Ag₂O₃ in #43, -2% equibiaxial strain in (100)
functional: DFT-PBEsol
remark: without LO-TO splitting
top optical phonon: 595 cm-1